Calculated properties

orthorhombic BaCaSn₂ (space group Pmn2₁), (110) surface plane by r2SCAN meta-GGA → surface energy 0.5 J/m²
Ag5Al2O4 (space group P-3m1) by r2SCAN meta-GGA → magnetic moment per atom 0.0 μB/atom
TlLa8Ga3N12 (space group P-1) by HSE06 hybrid DFT → computed band gap with SOC 2.68 eV
rhombohedral CsNi₂Cu₂As₂ (space group R3̄m) by r2SCAN meta-GGA → surface energy of the most stable facet and termination 0.39 J/m², WF of the most easily formed facet in its most stable termination 1.49 eV
tetragonal CdIn₂ZrS₆ (space group I4₁/amd), (001) surface plane by r²SCAN+rVV10 → IP 6.4 eV
monoclinic Ta₆B₄C₅ (space group C2/m) by GGA-PBEsol → formation energy per atom -0.6 eV/atom
monoclinic ScGa₃O₆ (space group P2₁/m) by r2SCAN meta-GGA → theoretical density 5.22 g cm⁻³, decomposition energy (negative if stable) 5 meV per atom, cohesive energy of the solid 5.48 eV/atom
rhombohedral KScTeS (space group R3m) by r²SCAN+rVV10 → computed smallest direct band-gap energy Eg,dir 1.63 eV
Sn3O2I2 (space group Pnma) by HSE06 hybrid DFT → computed bandgap energy 2.0 eV
cubic Ba₆RuPo₂ (space group Fm3̄m) by r²SCAN+rVV10 → formation energy per atom -0.6 eV/atom
orthorhombic CaZnGeO₄ (space group Pnma), (112) surface plane by r2SCAN meta-GGA → surface energy 1.1 J/m²
ScCo4Si2 (space group P42/mnm) by r2SCAN meta-GGA → decomposition energy (negative if stable) 61 meV per atom, electronic density of states at the Fermi level N(EF) 0.66 per eV per atom
triclinic Ca₁₅Ti₁₅Tc₂O₄₈ (space group P1) by HSE06 hybrid DFT → computed bandgap energy 1.8 eV
tetragonal ZrPd₃ (space group I4/mmm) by r2SCAN meta-GGA → shear modulus 74 GPa, E-modulus 195 GPa
tetragonal Th₂PaP₄ (space group I4̄2d), (213) surface plane by r2SCAN meta-GGA → surface energy 1.2 J/m²
orthorhombic SrCu₂Si (space group Pmmn), (102) surface plane by r2SCAN meta-GGA → surface energy 1.0 J/m²